Relaxed structures from a DFT study of interstitial O at the Sb core of the 90° Shockley partial in GaSb (F-43m)

They can include metastable forms and reference structures, such as a clean host or a free molecule. Learned potentials proposed many of the starting structures, and made any amorphous part.

The defect in the dipole's cell (Ga288OSb288, charge -2), relaxed in r2SCAN:
577
Lattice="21.2393 -21.3152 0.0118 23.7565 21.3152 -0.032 0 0 17.3492" pbc="T T T"
Sb 22.123 -18.215 0.02
Ga 24.596 -17.311 0.017
Sb 24.49 -14.652 0.011
Ga 19.46 -13.777 0.012
Ga 26.956 -13.711 0.005
Sb 11.873 -11.146 0.012
Sb 19.432 -11.112 0.009
Sb 26.924 -11.069 0.003
Ga 21.941 -10.22 0.007
Sb 21.976 -7.559 0.009
Sb 29.433 -7.542 -0.001
Ga 16.976 -6.664 0.001
Ga 24.483 -6.662 0.005
Ga 31.929 -6.679 0.017
Ga 9.309 -6.634 0.015
Sb 9.221 -3.967 0.022
Sb 17.101 -4 -0.003
Sb 24.597 -4.004 0.005
Sb 31.957 -4.026 0.036
Ga 4.164 -3.109 0.023
Ga 19.652 -3.119 0.003
Ga 27.104 -3.1 -0.004
Sb 20.006 -0.47 0.003
Sb 27.408 -0.45 -0.013
Sb 41.45 -0.489 0.024
Sb 22.843 3.097 -0.003
Sb 15.513 3.237 0.002
Ga 33.012 3.841 -0.012
Ga 25.367 4 -0.006
Ga 40.794 3.967 -0.02
Ga 17.991 4.059 0.002
Sb 33.074 6.547 0.002
Sb 18.063 6.692 0.003
Sb 25.495 6.659 -0.006
Ga 28.019 7.539 -0.005
Ga 35.608 7.459 -0.015
Ga 20.549 7.565 -0.004
Sb 20.577 10.21 0.002
Sb 28.063 10.203 -0.006
Ga 15.605 11.084 0.015
Ga 23.065 11.103 -0.006
Ga 30.584 11.081 -0.001
Sb 15.582 13.725 0.049
Sb 23.033 13.756 -0.003
Sb 30.561 13.753 -0.008
Ga 18.064 14.593 0.028
Ga 25.525 14.649 -0.009
Sb 25.428 17.305 -0.009
Ga 20.43 18.169 0.011
Sb 39.226 -4.091 0.066
Sb 3.811 -0.45 0.109
Ga 38.944 0.329 0.128
Ga 1.277 0.446 0.052
Ga 8.612 0.429 0.081
Ga 34.368 -3.005 0.346
Ga 14.946 0.676 0.346
O 34.417 -1.125 0.874
Ga 12.659 0.665 1.346
Sb 13.229 -3.875 2.005
Sb 11.873 3.158 2.027
Sb 30.633 -11.08 2.145
Ga 13.173 -6.568 2.093
Ga 15.856 -3.055 2.145
Sb 31.044 -0.564 2.084
Sb 34.328 2.703 2.071
Ga 36.931 3.747 2.133
Ga 7.032 4.059 2.126
Ga 14.283 4.154 2.134
Sb 36.873 6.485 2.14
Ga 9.418 7.606 2.098
Sb 18.377 -18.217 2.176
Ga 20.863 -17.31 2.184
Sb 20.745 -14.656 2.177
Sb 28.193 -14.616 2.156
Ga 15.636 -13.844 2.175
Ga 23.236 -13.767 2.175
Sb 15.641 -11.146 2.167
Sb 23.193 -11.112 2.173
Ga 33.133 -10.258 2.16
Ga 10.622 -10.193 2.181
Ga 18.163 -10.232 2.181
Ga 25.681 -10.212 2.175
Sb 18.204 -7.555 2.189
Sb 25.701 -7.565 2.173
Sb 33.127 -7.631 2.167
Sb 10.637 -7.489 2.176
Ga 20.732 -6.67 2.182
Ga 28.193 -6.69 2.167
Ga 35.59 -6.731 2.238
Sb 5.47 -3.975 2.2
Sb 20.856 -4.006 2.19
Sb 28.252 -4.044 2.174
Ga 30.732 -3.195 2.191
Ga 23.382 -3.102 2.176
Ga 38.058 -3.095 2.227
Ga 7.975 -3.026 2.235
Sb 37.509 -0.524 2.178
Sb 16.407 -0.438 2.246
Sb 23.676 -0.449 2.186
Ga 18.898 0.439 2.204
Ga 26.205 0.462 2.155
Ga 42.6 0.458 2.184
Sb 4.599 3.1 2.176
Sb 19.14 3.097 2.172
Sb 26.601 3.104 2.165
Ga 21.636 3.996 2.17
Ga 29.169 3.971 2.168
Sb 29.279 6.64 2.162
Sb 21.758 6.652 2.166
Sb 14.348 6.765 2.167
Ga 31.837 7.474 2.175
Ga 16.841 7.574 2.169
Ga 24.258 7.555 2.163
Sb 16.852 10.207 2.176
Sb 24.306 10.214 2.165
Sb 31.866 10.175 2.164
Ga 19.336 11.081 2.176
Ga 26.811 11.111 2.161
Sb 19.309 13.72 2.187
Sb 26.795 13.773 2.164
Ga 21.781 14.629 2.172
Ga 29.303 14.675 2.163
Sb 21.683 17.276 2.174
Ga 24.147 18.186 2.162
Sb 23.848 20.847 2.18
Ga 33.644 -0.015 2.294
Ga 5.11 0.458 2.263
Sb 35.624 -4.095 2.364
Sb 7.697 -0.36 2.422
Sb 12.668 -0.385 3.874
Ga 12.083 -2.983 4.228
Ga 38.887 0.419 4.201
Ga 10.67 4.115 4.226
Sb 16.976 -14.665 4.34
Sb 24.479 -14.661 4.347
Ga 19.481 -13.77 4.346
Ga 26.956 -13.768 4.34
Sb 11.877 -11.15 4.339
Sb 19.446 -11.109 4.344
Sb 26.905 -11.123 4.339
Ga 14.387 -10.19 4.324
Ga 21.952 -10.221 4.343
Ga 29.387 -10.25 4.324
Sb 21.986 -7.562 4.344
Sb 29.382 -7.621 4.334
Sb 14.408 -7.49 4.301
Ga 31.881 -6.84 4.337
Ga 24.488 -6.66 4.342
Sb 31.886 -4.231 4.326
Sb 24.598 -4.005 4.343
Ga 27.099 -3.107 4.342
Sb 27.413 -0.461 4.309
Sb 41.402 -0.469 4.328
Ga 29.934 0.404 4.259
Sb 30.436 3.027 4.323
Sb 38.354 3.048 4.31
Sb 15.427 3.102 4.279
Sb 22.847 3.101 4.341
Sb 8.205 3.229 4.331
Ga 33.109 3.708 4.28
Ga 17.914 3.983 4.332
Ga 25.371 4.008 4.33
Ga 40.847 3.991 4.311
Sb 33.11 6.465 4.315
Sb 18.03 6.637 4.333
Sb 10.655 6.745 4.252
Sb 25.503 6.671 4.329
Ga 20.52 7.527 4.335
Ga 35.623 7.453 4.303
Ga 13.128 7.613 4.336
Ga 28.027 7.563 4.32
Sb 13.122 10.236 4.339
Sb 20.562 10.177 4.339
Sb 28.085 10.234 4.325
Ga 15.62 11.062 4.348
Ga 23.048 11.087 4.335
Ga 30.613 11.133 4.317
Sb 23.024 13.741 4.34
Sb 30.625 13.823 4.323
Ga 25.511 14.638 4.332
Sb 25.407 17.293 4.334
Ga 20.45 18.187 4.345
Sb 22.123 -18.211 4.358
Ga 24.598 -17.311 4.358
Ga 16.952 -6.624 4.355
Ga 9.393 -6.514 4.354
Sb 39.251 -4.068 4.37
Sb 17.04 -3.948 4.368
Sb 9.421 -3.801 4.362
Ga 4.132 -3.119 4.358
Ga 19.613 -3.094 4.357
Sb 3.79 -0.458 4.368
Sb 19.959 -0.443 4.439
Ga 15.151 0.427 4.395
Ga 1.285 0.455 4.362
Ga 22.499 0.451 4.385
Sb 15.607 13.69 4.367
Ga 18.071 14.608 4.353
Ga 34.328 -3.345 4.538
Ga 8.8 0.663 4.699
Sb 33.882 -0.758 4.915
Ga 11.081 0.654 5.702
Sb 31.249 -0.662 6.28
Sb 37.8 -0.496 6.399
Sb 11.817 3.147 6.375
Ga 9.425 7.579 6.444
Sb 18.368 -18.215 6.529
Ga 20.859 -17.316 6.531
Sb 20.741 -14.658 6.522
Sb 28.186 -14.613 6.526
Ga 15.701 -13.766 6.505
Ga 23.235 -13.771 6.52
Sb 15.673 -11.092 6.492
Sb 23.191 -11.113 6.516
Sb 30.632 -11.1 6.49
Ga 10.624 -10.197 6.504
Ga 18.192 -10.21 6.51
Ga 25.68 -10.216 6.506
Ga 33.12 -10.242 6.523
Sb 25.703 -7.566 6.511
Sb 33.119 -7.62 6.53
Sb 10.637 -7.495 6.516
Sb 18.229 -7.545 6.507
Ga 20.752 -6.664 6.512
Ga 28.198 -6.698 6.505
Ga 13.17 -6.571 6.491
Sb 28.271 -4.055 6.506
Sb 5.44 -4.005 6.517
Sb 20.874 -4.006 6.51
Sb 13.218 -3.876 6.484
Ga 30.767 -3.249 6.476
Ga 37.993 -3.164 6.51
Ga 7.934 -3.056 6.513
Ga 23.4 -3.103 6.514
Sb 23.753 -0.456 6.516
Ga 26.27 0.464 6.491
Ga 42.58 0.455 6.503
Sb 34.535 3.015 6.52
Sb 4.591 3.11 6.521
Sb 19.106 3.095 6.513
Sb 26.614 3.11 6.49
Ga 14.3 4.015 6.466
Ga 21.617 3.985 6.503
Ga 29.174 3.982 6.464
Ga 37.055 3.955 6.487
Ga 7.037 4.067 6.528
Sb 21.746 6.645 6.506
Sb 29.281 6.648 6.477
Sb 36.951 6.627 6.48
Sb 14.325 6.666 6.487
Ga 16.814 7.531 6.5
Ga 24.248 7.547 6.496
Ga 31.837 7.48 6.452
Sb 16.844 10.169 6.512
Sb 24.297 10.205 6.502
Sb 31.867 10.179 6.471
Ga 19.328 11.062 6.506
Ga 26.802 11.098 6.492
Sb 19.308 13.705 6.508
Sb 26.78 13.757 6.498
Ga 21.777 14.634 6.509
Ga 29.285 14.652 6.484
Sb 21.689 17.288 6.516
Ga 24.155 18.199 6.511
Sb 23.87 20.864 6.517
Ga 35.62 -6.823 6.567
Sb 35.606 -4.209 6.637
Ga 15.808 -3.013 6.561
Sb 7.352 -0.438 6.623
Ga 4.873 0.449 6.579
Ga 18.657 0.451 6.598
Sb 16.058 -0.35 6.748
Ga 35.345 0.458 6.729
Sb 11.083 -0.415 8.208
Sb 14.447 -7.53 8.64
Ga 11.717 -3.011 8.554
Sb 27.551 -0.453 8.602
Ga 30.145 0.436 8.56
Ga 38.898 0.4 8.609
Sb 30.47 3.084 8.605
Ga 33.08 3.903 8.627
Ga 10.683 4.093 8.565
Sb 33.096 6.595 8.629
Sb 10.645 6.72 8.614
Ga 28.019 7.541 8.647
Ga 35.632 7.5 8.645
Ga 30.584 11.086 8.639
Sb 22.119 -18.214 8.708
Ga 24.592 -17.312 8.7
Sb 16.968 -14.658 8.686
Sb 24.486 -14.655 8.691
Ga 19.476 -13.764 8.692
Ga 26.952 -13.717 8.683
Sb 11.883 -11.116 8.682
Sb 19.443 -11.098 8.687
Sb 26.92 -11.075 8.679
Ga 14.406 -10.21 8.666
Ga 21.952 -10.211 8.686
Ga 29.411 -10.2 8.658
Sb 29.434 -7.557 8.673
Sb 21.988 -7.55 8.687
Ga 16.984 -6.654 8.679
Ga 24.497 -6.654 8.684
Ga 31.928 -6.696 8.695
Ga 9.311 -6.634 8.686
Sb 31.98 -4.053 8.683
Sb 39.228 -4.097 8.665
Sb 9.222 -3.967 8.696
Sb 17.106 -3.992 8.675
Sb 24.621 -3.994 8.683
Ga 4.162 -3.11 8.707
Ga 19.656 -3.11 8.684
Ga 27.136 -3.093 8.675
Sb 20.014 -0.462 8.68
Sb 41.402 -0.474 8.674
Ga 22.534 0.45 8.667
Sb 38.34 3.037 8.667
Sb 8.268 3.107 8.665
Sb 22.843 3.1 8.669
Sb 15.509 3.239 8.678
Ga 25.369 4.002 8.654
Ga 40.835 3.993 8.674
Ga 17.983 4.071 8.681
Sb 18.054 6.706 8.685
Sb 25.495 6.66 8.66
Ga 13.126 7.573 8.655
Ga 20.543 7.568 8.675
Sb 13.121 10.201 8.669
Sb 20.571 10.212 8.683
Sb 28.063 10.205 8.657
Ga 15.622 11.025 8.692
Ga 23.06 11.107 8.673
Sb 15.61 13.645 8.719
Sb 23.028 13.76 8.682
Sb 30.562 13.757 8.651
Ga 18.066 14.58 8.669
Ga 25.521 14.651 8.673
Sb 25.425 17.307 8.68
Ga 20.424 18.178 8.677
Ga 34.491 -3.285 8.823
Sb 3.803 -0.452 8.803
Ga 1.267 0.446 8.758
Ga 8.613 0.427 8.761
Ga 14.943 0.679 9.025
Sb 35.003 -0.69 9.093
Ga 12.658 0.666 10.024
Sb 37.571 -0.67 10.64
Sb 13.231 -3.87 10.68
Sb 11.873 3.158 10.705
Sb 28.19 -14.616 10.834
Sb 15.649 -11.127 10.846
Sb 30.625 -11.084 10.826
Ga 33.117 -10.254 10.847
Ga 28.223 -6.653 10.841
Ga 13.177 -6.561 10.77
Sb 28.33 -4 10.843
Ga 37.998 -3.279 10.842
Ga 15.857 -3.051 10.821
Sb 31.142 -0.481 10.809
Sb 23.74 -0.446 10.839
Ga 26.3 0.454 10.79
Sb 34.246 3.01 10.838
Sb 19.14 3.104 10.846
Sb 26.618 3.105 10.81
Ga 36.897 3.821 10.813
Ga 21.637 4 10.842
Ga 29.182 3.972 10.79
Ga 7.032 4.058 10.804
Ga 14.282 4.154 10.812
Sb 36.878 6.54 10.815
Sb 29.284 6.646 10.805
Sb 21.759 6.657 10.841
Sb 14.348 6.765 10.848
Ga 31.822 7.534 10.795
Ga 9.415 7.603 10.778
Ga 24.261 7.554 10.833
Sb 24.307 10.213 10.839
Sb 31.861 10.216 10.811
Ga 26.814 11.106 10.831
Sb 26.795 13.769 10.839
Ga 29.307 14.665 10.835
Ga 24.125 18.189 10.844
Sb 18.368 -18.217 10.875
Ga 20.859 -17.31 10.875
Sb 20.742 -14.654 10.861
Ga 15.646 -13.821 10.853
Ga 23.236 -13.761 10.856
Sb 23.201 -11.104 10.852
Ga 10.627 -10.18 10.854
Ga 18.171 -10.221 10.858
Ga 25.692 -10.197 10.852
Sb 33.112 -7.628 10.862
Sb 10.64 -7.48 10.851
Sb 18.214 -7.545 10.865
Sb 25.727 -7.545 10.85
Ga 35.612 -6.853 10.912
Ga 20.742 -6.662 10.858
Sb 5.472 -3.982 10.878
Sb 20.873 -3.998 10.865
Ga 23.404 -3.095 10.851
Ga 30.832 -3.129 10.858
Ga 7.976 -3.029 10.912
Sb 16.411 -0.434 10.919
Ga 18.9 0.446 10.876
Ga 42.5 0.444 10.88
Ga 5.111 0.455 10.946
Sb 4.601 3.098 10.856
Ga 16.839 7.582 10.863
Sb 16.845 10.215 10.885
Ga 19.328 11.092 10.852
Sb 19.289 13.734 10.86
Ga 21.763 14.637 10.851
Sb 21.654 17.287 10.856
Sb 23.779 20.847 10.865
Sb 35.586 -4.253 10.994
Ga 33.618 0.405 11.01
Sb 7.699 -0.362 11.102
Sb 12.672 -0.385 12.551
Ga 12.085 -2.983 12.904
Ga 10.672 4.117 12.904
Sb 10.657 6.747 12.93
Sb 22.132 -18.21 13.036
Ga 24.605 -17.302 13.034
Sb 16.942 -14.698 13.021
Sb 24.487 -14.649 13.024
Ga 19.456 -13.789 13.026
Ga 26.965 -13.745 13.016
Sb 11.881 -11.129 13.02
Sb 19.437 -11.122 13.02
Sb 26.926 -11.094 13.016
Ga 14.389 -10.18 13.003
Ga 21.948 -10.225 13.02
Ga 29.408 -10.196 13
Sb 21.993 -7.563 13.018
Sb 29.426 -7.554 13.012
Sb 14.411 -7.482 12.978
Ga 24.498 -6.652 13.017
Ga 31.918 -6.696 13.024
Ga 16.955 -6.62 13.03
Ga 9.395 -6.516 13.031
Sb 31.988 -4.058 13.028
Sb 24.63 -3.996 13.014
Sb 17.045 -3.945 13.041
Sb 9.423 -3.803 13.038
Ga 4.127 -3.125 13.032
Ga 19.617 -3.091 13.025
Ga 27.141 -3.09 13.012
Sb 34.964 -0.561 12.991
Sb 3.773 -0.463 13.037
Sb 41.227 -0.473 13.013
Sb 27.448 -0.44 12.992
Ga 1.261 0.449 13.028
Ga 22.524 0.449 13.033
Ga 38.581 0.365 12.972
Ga 29.966 0.468 12.974
Sb 38.25 3.022 12.989
Sb 15.432 3.101 12.954
Sb 22.858 3.1 13.005
Sb 30.397 3.105 12.987
Sb 8.209 3.229 13.006
Ga 40.786 3.947 12.999
Ga 17.918 3.986 13.011
Ga 25.386 4 12.99
Ga 32.974 3.999 12.957
Sb 18.033 6.641 13.018
Sb 25.512 6.664 12.995
Sb 33.059 6.658 12.986
Ga 20.523 7.536 13.011
Ga 35.621 7.482 12.991
Ga 13.128 7.618 13.014
Ga 28.039 7.553 12.984
Sb 13.119 10.241 13.019
Sb 20.559 10.189 13.016
Sb 28.09 10.226 12.994
Ga 23.049 11.087 13.009
Ga 30.616 11.127 12.995
Sb 23.017 13.742 13.013
Sb 30.628 13.817 12.999
Ga 18.047 14.609 13.033
Ga 25.508 14.635 13.006
Sb 25.399 17.29 13.007
Ga 20.407 18.202 13.025
Sb 39.206 -4.068 13.057
Ga 34.439 -3.124 13.103
Sb 19.977 -0.443 13.099
Ga 15.155 0.427 13.069
Ga 15.608 11.093 13.064
Sb 15.574 13.727 13.119
Ga 8.809 0.664 13.373
Ga 11.086 0.656 14.376
Ga 33.661 0.323 15.038
Sb 31.136 -0.477 15.144
Sb 34.217 3.019 15.099
Sb 11.822 3.148 15.05
Ga 14.305 4.015 15.14
Ga 9.429 7.595 15.117
Sb 18.355 -18.228 15.198
Ga 20.849 -17.32 15.199
Sb 20.737 -14.662 15.195
Sb 28.192 -14.604 15.198
Ga 15.637 -13.827 15.183
Ga 23.233 -13.766 15.193
Sb 15.645 -11.135 15.167
Sb 23.197 -11.107 15.19
Sb 30.637 -11.081 15.163
Ga 10.623 -10.196 15.192
Ga 18.168 -10.236 15.184
Ga 25.688 -10.198 15.181
Ga 33.121 -10.214 15.192
Sb 18.217 -7.565 15.179
Sb 33.114 -7.584 15.201
Sb 10.637 -7.494 15.196
Sb 25.721 -7.544 15.186
Ga 20.742 -6.676 15.182
Ga 13.17 -6.571 15.169
Ga 28.217 -6.649 15.18
Sb 5.443 -4.013 15.188
Sb 20.871 -4.015 15.177
Sb 28.322 -3.998 15.188
Sb 13.22 -3.876 15.159
Ga 7.935 -3.058 15.185
Ga 23.399 -3.109 15.176
Ga 30.822 -3.119 15.185
Ga 15.81 -3.013 15.234
Sb 23.737 -0.46 15.183
Ga 4.877 0.45 15.237
Ga 42.523 0.436 15.155
Ga 26.245 0.467 15.158
Sb 4.6 3.113 15.191
Sb 19.117 3.088 15.183
Sb 26.598 3.112 15.17
Ga 36.874 3.806 15.169
Ga 21.629 3.982 15.172
Ga 29.148 3.998 15.162
Ga 7.043 4.074 15.2
Sb 36.876 6.527 15.163
Sb 21.755 6.644 15.176
Sb 14.329 6.665 15.16
Sb 29.271 6.661 15.167
Ga 16.815 7.539 15.184
Ga 24.26 7.54 15.168
Ga 31.817 7.514 15.186
Sb 16.842 10.182 15.207
Sb 24.303 10.199 15.173
Sb 31.858 10.201 15.175
Ga 19.325 11.078 15.186
Ga 26.81 11.088 15.166
Sb 19.293 13.724 15.195
Sb 26.783 13.749 15.169
Ga 21.767 14.635 15.182
Ga 29.289 14.642 15.162
Sb 21.669 17.287 15.182
Ga 24.138 18.197 15.178
Sb 23.833 20.861 15.174
Ga 35.559 -6.642 15.294
Ga 37.978 -3.25 15.257
Sb 37.715 -0.624 15.323
Sb 7.354 -0.439 15.289
Ga 18.668 0.446 15.262
Sb 35.483 -3.983 15.39
Sb 16.066 -0.351 15.418
Sb 11.082 -0.415 16.88
Sb 35.41 0.282 16.981
Ga 11.717 -3.012 17.228
Ga 10.685 4.097 17.236
Ga 14.392 -10.229 17.339
Ga 29.415 -10.187 17.33
Sb 14.441 -7.544 17.313
Ga 22.521 0.448 17.337
Ga 29.927 0.454 17.281
Sb 38.306 2.962 17.317
Sb 8.271 3.11 17.337
Sb 30.389 3.079 17.33
Sb 10.648 6.726 17.283
Ga 13.131 7.577 17.322
Sb 13.125 10.206 17.329
Sb 16.95 -14.683 17.354
